Simulation summary

Task: estimate the r2SCAN+SOC result for Rh2CuAl (space group P4/mmm, No. 123).
Answer: density of states within about 0.2 eV of the Fermi level 0.957 states/eV per atom and mean Fermi velocity 2.884 10⁵ m/s

Q: What does optB88-vdW give for AgScZr2 (space group Pmm2, No. 25)?
A: The density of states within about 0.2 eV of the Fermi level is 1.177 states/eV per atom and the mean Fermi velocity is 2.270 10⁵ m/s.

Q: What does DD-RSH-CAM give for Mg2ZnSTe2 (space group Imm2, No. 44)?
A: The computed band gap is 3.02 eV.

Q: What does DFT-PBEsol give for Mg5CdSe6 (space group Cm, No. 8)?
A: The highest zone-centre vibration of the computed cell is 297.4 cm⁻¹ and the energy of mixing from CdSe and MgSe in the F-43m structure is 0.709 meV/atom.

Task: estimate the MS-PBEl result for Mo2Ge (space group P-31m, No. 162) (remark: doubtful: it relaxed to a cell whose proportions differ from the given one's by over 8%).
Answer: computed band gap 0.00 eV

Task: estimate the DFT-HSE06 result for Pb4CdSTe4 (space group R-3m) (at 4 GPa).
Answer: computed smallest direct gap 0.935 eV

Q: What does DFT-r2SCAN give for NaScPb2O6 (space group R3, No. 146)?
A: The lattice constant a is 5.586 Å, the lattice constant c is 14.74 Å, the density is 7.231 g/cm³, the mean distance to the nearest neighbour is 2.131 Å, the shortest distance from Pb to its first shell of neighbours is 2.125 Å and the longest distance from Pb to its first shell of neighbours is 2.276 Å.

Task: estimate the r2SCAN+SOC result for MgPtSi (space group F-43m).
Answer: volume 17.3 Å³ per atom

Task: estimate the MACE-MPA-0 (machine-learned potential) result for TaIrPtNi (space group I-4m2, No. 119).
Answer: shear modulus (Hill average) 119.8 GPa, Young's modulus (Hill average) 314.4 GPa, elastic constant C11 395.5 GPa, elastic constant C12 237.2 GPa, elastic constant C13 215.9 GPa and elastic constant C33 389.4 GPa

Task: estimate the DFT-r2SCAN result for Au2ZnSiS4 (space group I-4, No. 82).
Answer: mean electron mass 0.16 electron masses

Q: What does r2SCAN+D3(BJ) give for VS2 (space group P6_3mc, No. 186) (remark: not the ground state; doubtful)?
A: The volume is 17.0 Å³ per atom.

Q: What does TM give for Zr2BTe (space group P6_3/mmc, No. 194)?
A: The energy of formation is -0.92 eV per atom.